First-principles data

Compound  System  Functional  Remark  Log10 of the equilibrium fractional coverage by the intact molecule, ignoring reactions (250 °C)
amorphous HfO2 surface with an OH density of 6.7 nm⁻²  H2O adsorbed on a full inhibitor layer of butyltrihydroxysilane (bound by Si(nBu)(OH)3 + OH* → SiC4H11O3* + H2O; 4.2 per nm²), 1.19 nm² periodic slab, gas held at 10 Pa  transition-state theory on ωB97M-V//r²SCAN+rVV10  r2SCAN+rVV10 missed its lab check on layers' densities and losses; one patch of a glass that a learned potential made; the reference surface relaxed to a lower form  -4.5
TiN(111) covered by a complete O layer continuing the N sublattice, with H on one third of the O atoms  dicarbonyl(cyclopentadienyl)cobalt adsorbed, 0.93 nm² periodic slab, gas held at 10 Pa  transition-state theory on optB88-vdW//r²SCAN+rVV10  not checked against measurements  -4.6